Calculated properties

| crystal | space group | case | functional | work function φ [eV] |
|---|---|---|---|---|
| Sc3AgAl3Ge2 | #189 | (10-10) face, thickness t = 11.7 Å | DFT-r2SCAN | 3.32 |
| Ca2LaY | #99 | (110) face, thickness t = 5.3 Å | vdW-DF-cx | 1.79 |
| Y3PtAl3Ge2 | P-62m | (10-10) surface, 6.0 Å film | HISS+SOC | 3.29 |
| BaHg2 | #74 | (110) face, thickness t = 10.8 Å | DFT-r2SCAN | 2.79 |